Simulation summary

Within r2SCAN, the (010) facet of monoclinic LaO$_{4}$Sr (space group #8) (4.1 Å slab) is found to have a density of electronic states g(E) within roughly 0.2 eV on either side of the Fermi level of 1.188 states/eV per atom.

Within PBEsol+DMFT, rhombohedral FeNb$_{17}$S$_{18}$ (space group #160) is found to have a maximum dynamically screened moment of a d shell in the paramagnetic state of 0.486 μ_B and a largest equal-time local magnetic moment of any d shell of 1.801 μ_B.

The (100) surface of K4OBr2 (space group I4/mmm) (5.1 Å film) was studied in PBEsol+D3 (remark: doubtful: it includes the strain energy of another functional's geometry), where its surface formation energy equals 0.3 J/m^2.

The (101) facet of tetragonal Ni$_{2}$Si$_{2}$Sr (space group #139) (11.2 Å slab) was studied in r2SCAN, where its density of electronic states g(E) within roughly 0.2 eV on either side of the Fermi level equals 0.603 states/eV per atom.

Within PBEsol, a neutral O interstitial in MnNi6Zn (space group P-6m2) (24-atom cell, from the pure elements) is found to have an E$_{f}$ of 0.0 eV.

Within r2SCAN, a neutral Pt-on-Cu antisite (site 1 of 3) in triclinic Cu$_{3}$Pt$_{5}$ (space group #1) (24-atom supercell) is found to have a density of electronic states g(E) within roughly 0.4 eV on either side of the Fermi level of 0.889 states/eV per atom.

Ta4WMo5 (space group P4/mmm) was studied in optPBE-vdW (remark: doubtful: it includes the strain energy of another functional's geometry), where its formation energy from the elements equals -0.2 eV atom⁻¹.

Within PBEsol, the (10$\bar{1}$0) facet of trigonal BaO$_{8}$TiV$_{2}$ (space group #164) (4.8 Å slab) is found to have an ionization potential of 4.2 eV.

Pb at the Sb position (site 2 of 3) in orthorhombic Ba$_{2}$Pd$_{3}$Sb$_{4}$Y (space group #21) (1 of 12 replaced) was studied in N12, where its density of electronic states g(E) within roughly 0.4 eV on either side of the Fermi level equals 0.422 states/eV per atom.

cubic LiPdScSn (space group #216) was studied in HSE06, where its calculated largest spacing between adjacent energy levels near the Fermi level equals 0.599 eV and its calculated E$_{LUMO}$ − E$_{HOMO}$ equals 0.599 eV.

TaRh (space group P21/m) was studied in r2SCAN, where its density of electronic states g(E) within roughly 0.4 eV on either side of the Fermi level equals 0.668 states/eV per atom.

The (100) surface of Zr4Zn2S (space group C2/m) (8.9 Å film) was studied in PBEsol, where its work function Φ equals 3.7 eV.